DFT results

compound & symmetry & case & method & theoretical band gap [eV] \\
\hline
RbNa2H3 & Immm, #71 & - & HSE06 hybrid DFT & 4.05 \\
KNa2N9 & C2/m, #12 & - & GW (G0W0 from PBE) & 7.08 \\
Ta2NbWSe6 & R3, #146 & - & TM & 0.00 \\
HfTiRuPtSb2 & Cc & +2.4% uniaxial strain along [010] & r2SCAN+rVV10 & 1.07 \\